At the r2SCAN+rVV10 level, ZrO2–Al2O3–HfO2 glass (56.8 mol% ZrO2, 18.3 mol% Al2O3, 24.9 mol% HfO2) (remark: a learned potential made the glass; this method failed its lab check; its conductivities tend to be low) shows a thermal conductivity (Allen-Feldman, 300 K) of 0.947 W/mK and a thermal diffusivity α at 300 K of 0.380 mm²/s. At the r2SCAN+rVV10 level, amorphous In73W17Al10 oxide (remark: a learned potential made the glass; this method failed its lab check; its conductivities tend to be low) shows a thermal conductivity (Allen-Feldman, 300 K) of 0.680 W/mK and a thermal diffusivity α at 300 K of 0.286 mm²/s. At the r2SCAN+rVV10 level, As20Sb11Te69 glass (at.%) (remark: a learned potential made the glass; this method failed its lab check; its conductivities tend to be low) shows a thermal conductivity (Allen-Feldman, 300 K) of 0.140 W/mK and a thermal diffusivity α at 300 K of 0.119 mm²/s. At the r2SCAN+rVV10 level, Ta2O5–WO3–GeO2 glass (38.9 mol% Ta2O5, 34.7 mol% WO3, 26.4 mol% GeO2) (remark: a learned potential made the glass; this method failed its lab check; its conductivities tend to be low) shows a thermal conductivity (Allen-Feldman, 300 K) of 0.573 W/mK and a thermal diffusivity α at 300 K of 0.284 mm²/s.